Computed values

We ran DFT (r2SCAN) on tetragonal TbSF in P4/nmm and found that its rms thermal displacement of Tb atoms parallel to c at 298 K is 0.073 Å, its square root of the mean-square displacement (MSD) of Tb along an axis normal to c at 298 K is 0.066 Å, its rms thermal displacement of S atoms parallel to c at 298 K is 0.075 Å, its square root of the mean-square displacement (MSD) of S along an axis normal to c at 298 K is 0.072 Å, its rms thermal displacement of F atoms parallel to c at 298 K is 0.083 Å and its square root of the mean-square displacement (MSD) of F along an axis normal to c at 298 K is 0.089 Å.
When trigonal K$_2$SnAs$_2$S$_6$ in P-3 is calculated with r2SCAN+rVV10, the rms thermal displacement of S atoms parallel to c at 298 K is 0.137 Å and the square root of the mean-square displacement (MSD) of S along an axis normal to c at 298 K is 0.138 Å.
When SrGa2(P2O7)2 in P-1 is calculated with DFT (r2SCAN), the RMS atomic displacement (P, a axis, 298 K) is 0.064 Å, the RMS atomic displacement (P, b axis, 298 K) is 0.064 Å, the rms thermal displacement of P atoms parallel to c at 298 K is 0.068 Å, the RMS atomic displacement (O, a axis, 298 K) is 0.089 Å, the RMS atomic displacement (O, b axis, 298 K) is 0.090 Å and the rms thermal displacement of O atoms parallel to c at 298 K is 0.088 Å.
When tetradymite (Bi$_2$Te$_2$S) in R-3m is calculated with r2SCAN+rVV10, the rms thermal displacement of Bi atoms parallel to c at 298 K is 0.133 Å, the square root of the mean-square displacement (MSD) of Bi along an axis normal to c at 298 K is 0.109 Å, the rms thermal displacement of Te atoms parallel to c at 298 K is 0.122 Å, the square root of the mean-square displacement (MSD) of Te along an axis normal to c at 298 K is 0.104 Å, the rms thermal displacement of S atoms parallel to c at 298 K is 0.116 Å and the square root of the mean-square displacement (MSD) of S along an axis normal to c at 298 K is 0.112 Å.
When orthorhombic BiMg$_2$IrO$_8$ in Cmmm is calculated with DFT (r2SCAN), the RMS atomic displacement (Bi, a axis, 298 K) is 0.062 Å, the RMS atomic displacement (Bi, b axis, 298 K) is 0.087 Å, the rms thermal displacement of Bi atoms parallel to c at 298 K is 0.056 Å, the RMS atomic displacement (Mg, a axis, 298 K) is 0.083 Å, the RMS atomic displacement (Mg, b axis, 298 K) is 0.075 Å and the rms thermal displacement of Mg atoms parallel to c at 298 K is 0.071 Å.
We ran r2SCAN+rVV10 on orthorhombic PbHfS$_3$ in Pnma and found that its RMS atomic displacement (Pb, a axis, 298 K) is 0.134 Å, its RMS atomic displacement (Pb, b axis, 298 K) is 0.112 Å, its rms thermal displacement of Pb atoms parallel to c at 298 K is 0.160 Å, its RMS atomic displacement (Hf, a axis, 298 K) is 0.104 Å, its RMS atomic displacement (Hf, b axis, 298 K) is 0.082 Å and its rms thermal displacement of Hf atoms parallel to c at 298 K is 0.101 Å.
When monoclinic Sr$_5$As$_2$P$_6$ in C2/m is calculated with r2SCAN+rVV10, the RMS atomic displacement (P, a axis, 298 K) is 0.090 Å, the RMS atomic displacement (P, b axis, 298 K) is 0.084 Å and the rms thermal displacement of P atoms parallel to c at 298 K is 0.091 Å.
When LaAgOS in P4bm is calculated with DFT (r2SCAN), the rms thermal displacement of S atoms parallel to c at 298 K is 0.100 Å and the square root of the mean-square displacement (MSD) of S along an axis normal to c at 298 K is 0.108 Å.
When monoclinic Li$_2$CrVO$_4$ in C2/m is calculated with r2SCAN+U, the RMS atomic displacement (V, a axis, 298 K) is 0.065 Å, the RMS atomic displacement (V, b axis, 298 K) is 0.055 Å, the rms thermal displacement of V atoms parallel to c at 298 K is 0.056 Å, the RMS atomic displacement (O, a axis, 298 K) is 0.070 Å, the RMS atomic displacement (O, b axis, 298 K) is 0.067 Å and the rms thermal displacement of O atoms parallel to c at 298 K is 0.070 Å.
When tetragonal MnCrGeO$_6$ in P4$_2$nm is calculated with r2SCAN+U, the rms thermal displacement of O atoms parallel to c at 298 K is 0.058 Å and the square root of the mean-square displacement (MSD) of O along an axis normal to c at 298 K is 0.067 Å.
When trigonal LaPtAlO$_6$ in P312 is calculated with DFT (r2SCAN), the rms thermal displacement of O atoms parallel to c at 298 K is 0.095 Å and the square root of the mean-square displacement (MSD) of O along an axis normal to c at 298 K is 0.090 Å.
When orthorhombic TiRu$_3$O$_8$ in Immm is calculated with DFT (r2SCAN), the RMS atomic displacement (O, a axis, 298 K) is 0.063 Å, the RMS atomic displacement (O, b axis, 298 K) is 0.072 Å and the rms thermal displacement of O atoms parallel to c at 298 K is 0.072 Å.
We ran DFT (r2SCAN) on orthorhombic beryllium hydroxide (Be(OH)$_2$) in P2$_1$2$_1$2$_1$ and found that its RMS atomic displacement (H, a axis, 298 K) is 0.135 Å, its RMS atomic displacement (H, b axis, 298 K) is 0.135 Å and its rms thermal displacement of H atoms parallel to c at 298 K is 0.163 Å.
When Sr2FeRhO6 in R-3 is calculated with r2SCAN+U, the rms thermal displacement of Sr atoms parallel to c at 298 K is 0.086 Å, the square root of the mean-square displacement (MSD) of Sr along an axis normal to c at 298 K is 0.085 Å, the rms thermal displacement of Fe atoms parallel to c at 298 K is 0.063 Å, the square root of the mean-square displacement (MSD) of Fe along an axis normal to c at 298 K is 0.064 Å, the rms thermal displacement of Rh atoms parallel to c at 298 K is 0.053 Å and the square root of the mean-square displacement (MSD) of Rh along an axis normal to c at 298 K is 0.053 Å.
When MgZnS2 in Pna21 is calculated with DFT (r2SCAN), the RMS atomic displacement (S, a axis, 298 K) is 0.098 Å, the RMS atomic displacement (S, b axis, 298 K) is 0.098 Å and the rms thermal displacement of S atoms parallel to c at 298 K is 0.100 Å.
We ran r2SCAN+rVV10 on MgCu2SiTe4 in I-42m and found that its rms thermal displacement of Cu atoms parallel to c at 298 K is 0.139 Å, its square root of the mean-square displacement (MSD) of Cu along an axis normal to c at 298 K is 0.133 Å, its rms thermal displacement of Mg atoms parallel to c at 298 K is 0.142 Å, its square root of the mean-square displacement (MSD) of Mg along an axis normal to c at 298 K is 0.127 Å, its rms thermal displacement of Si atoms parallel to c at 298 K is 0.098 Å and its square root of the mean-square displacement (MSD) of Si along an axis normal to c at 298 K is 0.104 Å.